crystal; space group; functional; result
Ca2Mg5Ag4; No. 69; r²SCAN; formation energy -0.13 eV/atom
La2Pd4P3; I-4m2; r²SCAN; volume 18.9 Å³/atom
Ca3MgBr8; No. 166; r2SCAN+rVV10 shifted to the HSE06 gap; "refractive index at 589 nm (across c) 1.83; refractive index at 589 nm (along c) 1.80"
Pb6Sb2O13; No. 44; r²SCAN; volume 14.9 Å³/atom
CsPmMgTe3; No. 11; r2SCAN+rVV10; formation energy -1.46 eV/atom
Sc3Se4; No. 12; r²SCAN; "electrons per atom (filled shells, Sc 3d) 1.8; electrons per atom (filled shells, Se 4p) 4.7; band centre from the Fermi level (filled shells, Se 4p) -4.12 eV"
Ca2LuTaO6; P21/c; r²SCAN; "hole mass (at 10° from the normal to the ab plane) 1.1 m_e; hole mass (along b) 4.0 m_e; hole mass (at 10° from a) 5.0 m_e"
La2FePt3As4; No. 115; r²SCAN; states at the Fermi level 0.46 per eV per atom